Computed values

an O vacancy in amorphous In-Ga-Zn oxide (In:Ga:Zn = 2:1:2), 161-atom sample no. 7 by HSE06 (remark: a learned potential made the glass; not checked against measurements; the highest saddle's energy is only estimated) -> long-range migration barrier from the lowest-energy site, charge state +2 1.27 eV
m-HfO2, point defect W_Hf, in the q = +2 charge state by PBEsol -> on-site spring constant k_min of tungsten in the most compliant direction 35.2 eV/Å², middle eigenvalue of the on-site force-constant matrix of W 36.3 eV/Å², on-site IFC of W (stiffest axis) 39.0 eV/Å²
the reaction 6 Al(C2H5)3(g) + 1/2 [ScI3]2(g) → Al3Sc(s) + 3 Al(C2H5)2I(g) + 12 C2H4(g) + 6 H2(g) by r2SCAN+rVV10//rev-vdW-DF2 (remark: this method missed its lab check, putting depositions too far uphill) -> reaction energy (electronic) 11.73 eV, reaction free energy ΔG(T = 200 °C, p_i = 1 bar for each gas) 1.16 eV, reaction free energy ΔG(T = 300 °C, p_i = 1 bar for each gas) -0.69 eV, reaction free energy ΔG(T = 400 °C, p_i = 1 bar for each gas) -2.52 eV
HF2⁻ attack on a Si(NH2)3-NHBH2 cluster representing SiBN with Si–N bond rupture in aqueous medium, 3 extra explicit H2O, [etchant] = 1 M, associative pathway by r2SCAN-D4/SMD//B3LYP-D4 (remark: this method missed its lab check; probably overstates the barrier, as another protonated group would leave first; a lower path may exist; ωB97M-V's Si-N barriers are far below those from measured etch rates) -> maximum Gibbs energy rise from the reactants or any minimum to a later transition state at 25 °C 92.5 kJ/mol, common logarithm of the transition-state theory (TST) rate per bond per second in 1 molar etchant at 25 °C -3.4
amorphous InGaZnO4 of low density (5.24 g/cm³), Zn atom (bonded to 3 O; 2.57 Å from the defect) at an O vacancy (charge 0; the missing O was bonded to 2 In and 2 Zn; nearest metals In at 1.8 Å, In at 2.2 Å, Zn at 2.5 Å and Zn at 2.6 Å) by r2SCAN (remark: such values missed their lab check; a learned potential made the glass) -> QCC C_Q for Zn-67 46.1 MHz, asymmetry η_Q of the quadrupole coupling tensor 0.85
amorphous In-Ga-Zn-O (In:Ga:Zn = 4:1:1), In atom (bonded to 5 O; to 6 O without the defect; 3.02 Å from the defect) at interstitial H (charge -1; as H on metal; nearest metals Zn at 1.8 Å, In at 1.8 Å, In at 2.8 Å, Ga at 2.9 Å and In at 3.0 Å) by HSE06 on r2SCAN geometries (remark: such values missed their lab check, which had only other elements; a learned potential made the glass; usually not the lowest form at this charge) -> indium-115 quadrupolar coupling C_Q 243 MHz
gaseous TiCl3I by PBE0-D3(BJ) -> R(Ti-Cl), central atom-ligand 2.163 Å, R(Ti-I), central atom-ligand 2.532 Å, q(Ti) of the central atom, IAO 1.09 e, net atomic charge of the central titanium atom by Bader partitioning 1.98 e
[VO2(H3SiO4)(OH)]⁻ in aqueous solution, tetrahedral, singlet, ligand bound by 1 O, protonated at O ×3; ligand, in any protonation state: silicate by B3LYP-D4/C-PCM with no outer waters -> bond length r(O-H) at the H bearing the most positive charge 0.969 Å, vibrational zero-point energy 174.9 kJ/mol, CN(V) 4
RuAl (Pm-3m, no. 221), cleavage along the (211) plane, interlayer spacing 1.22 Å at the cut, mixed Ru/Al termination on both faces by r2SCAN (remark: r2SCAN probably overstates the clean faces' magnetism) -> cohesive stress at a rigid separation of 0.15 Å 18.6 GPa, cohesive stress at a rigid separation of 0.3 Å 29.1 GPa, cohesive stress at a rigid separation of 0.45 Å 34.0 GPa, cohesive stress at a rigid separation of 0.6 Å 35.2 GPa, cohesive stress at a rigid separation of 0.8 Å 33.5 GPa, cohesive stress at a rigid separation of 1.05 Å 28.8 GPa
α-cristobalite SiO2(101) with 4.9 single silanols per nm², etch step (*O)SiF3 + HBr(g) → *OH + SiBrF3(g) (HBr breaking the last Si-O back bond; once the site has reacted with 2 HF), 1.63 nm² cell by transition-state theory on r2SCAN+rVV10 (remark: this method missed its lab check on barriers; a higher saddle may lie on the way; the saddle covers only a later part of the step) -> log₁₀ of the barrier-crossing rate (s⁻¹ per free site) from the gas phase at 25 °C and 1 Torr -15.0, log₁₀ of the barrier-crossing rate (s⁻¹ per free site) from the gas phase at 250 °C and 1 Torr -7.8, log₁₀ of the barrier-crossing rate (s⁻¹ per free site) from the gas phase at 600 °C and 1 Torr -3.9, log10(k/s⁻¹) for barrier crossing from the start of the reaction path at 25 °C -10.1, log10(k/s⁻¹) for barrier crossing from the start of the reaction path at 250 °C -0.2, log10(k/s⁻¹) for barrier crossing from the start of the reaction path at 600 °C 5.2
NbFCl2⁻ + Cl dissociation channel of electron attachment to an isolated NbFCl3 molecule by CCSD(T)//ωB97X-D3(BJ) (remark: not checked against measurements) -> thermochemical threshold E_th(0 K) 2.31 eV
β-Si3N4 (P63/m), Mg on Si's site, charge -1, Cs symmetry by HSE06 at r2SCAN's lattice -> average distance between the defect Mg atom and 3 neighboring N atoms 1.926 Å
atomic Ni adsorbed on Al/Ni-terminated NiAl(110) precovered with 7.5 Al(CH3) per nm², 0.94 nm² cell by rev-vdW-DF2 -> Bader net charge Q_ads -2.56 e, adsorption-induced work function change 0.22 eV, highest adsorbate normal-mode frequency (harmonic approximation) 229 cm^-1
a 5-layer stack of BN in Ab Ba Cb Ba Ab stacking, sites lettered from the bottom, anions in capitals by rev-vdW-DF2 (remark: not checked against measurements) -> VBM energy with the top-side vacuum level set to zero -5.950 eV, CBM energy referenced to the top-surface vacuum level -1.770 eV
wurtzite Al0.75Sc0.25N with Zn on 18.8% of the cation sites and compensating vacancies on 6.25% of the N sites, stress-free, one quasi-random Al27Sc12Zn9N45 cell, lowest unconstrained path found for polarization reversal in 48 formula units by PBEsol (remark: not checked against measurements) -> polarisation switching barrier 42.1 meV per formula unit
amorphous In-Ga-Zn-O (In:Ga:Zn = 2:1:1), In atom (bonded to 6 O at 2.10 to 2.29 Å), quenched sample no. 6, free of defects by r2SCAN (remark: such values missed their lab check, which had only other elements; a learned potential made the glass) -> indium-115 quadrupolar coupling C_Q 130 MHz, asymmetry η_Q of the quadrupole coupling tensor 0.62
reaction Co(Me-amd)2* + H* → Co(Me-amd)* + HMe-amd* on Al/Co-terminated CoAl(110), HMe-amd: N,N'-dimethylacetamidine, Me-amd: N,N'-dimethylacetamidinate by optB88-vdW//rev-vdW-DF2 (remark: the same calculation in rev-vdW-DF2 missed its lab check; the saddle has no imaginary mode on a rigid slab; the program warned about an electronic state; the saddle is only one stage's, and another may be higher; DFT didn't follow the whole path) -> activation energy E_a (reference: reactants adsorbed separately) 1.92 eV
surface reaction CH2CCHCH(ads) + O(ads) → CH2CCHC(ads) + OH(ads) on Ir(111) by r2SCAN+rVV10//rev-vdW-DF2 (remark: the same calculation in rev-vdW-DF2 missed its lab check) -> activation energy E_a (reference: reactants adsorbed separately) 1.45 eV
amorphous In-Ga-Zn-O (In:Ga:Zn = 2:2:1), O atom (bonded to 3 In and 1 Ga at 1.88 to 2.61 Å), quenched sample no. 1, free of defects by r2SCAN with semicore states (remark: such values missed their lab check; a learned potential made the glass) -> oxygen-17 quadrupolar coupling C_Q -3.64 MHz
the reactant complex of the gas-phase reaction Si(CH3)2(N(CH3)2)2 + HOSiH2OSiH2OH → Si(CH3)2(N(CH3)2)(OSiH2OSiH2OH) + HN(CH3)2, singlet; path: proton relay through the neighboring OH; second reactant: a molecular model of a pair of neighbouring silanols; surface modeled: silica by ωB97X-D3(BJ) -> hydrogen–nitrogen distance for the bond that the reaction forms 1.79 Å, Mayer bond index of the H-N bond that the reaction creates 0.09, hydrogen–oxygen distance for the bond that the reaction forms 3.59 Å, Mayer bond index of the H-O bond that the reaction creates 0.00
one Pd atom on free-standing monolayer 1H-WSe2 with two Se vacancies, one in each face and as close as they can be by rev-vdW-DF2 on r2SCAN+rVV10 geometries (remark: not checked against measurements) -> through-plane migration barrier across the sheet from the landing site 2.93 eV
perovskite CaTiO3 with 1 Ca vacancy and 1 O vacancy in 8 formula units, lowest arrangement found, stress-free by LDA (remark: not checked against measurements) -> energy relative to 0.875 perovskite CaTiO3 + 0.125 rutile TiO2 300.4 meV per formula unit
wurtzite GaN, point defect Au_i, minimum-energy configuration at every charge state by HSE06 (remark: a charge isn't stable at this strain; not checked against measurements) -> (+2/+1) charge transition level above the VBM at -2% biaxial strain in the (001) plane -0.248 eV, (+2/+1) charge transition level above the VBM at -1% strain under uniaxial stress along [100], most favorable defect orientation -0.043 eV
pristine (100) surface of TiN, reaction [C6H6N]* + WCl5 → Cl* + [C6H6N]WCl4 at a full inhibitor layer of aniline (bound by aniline → C6H6N* + ½ H2; 4.5 per nm²), A = 1.78 nm² per cell by r2SCAN+rVV10 (remark: not checked against measurements; the separated products may be too high) -> reaction energy from the separated reactants to the separated products -0.49 eV